Computed values

| Compound | Case | Method | Ionisation energy [eV] |
|---|---|---|---|
| (11-20) wurtzite SnC surface | hydrogen-terminated film, 7.1 Å thick | HSE06@PBE | 5.26 |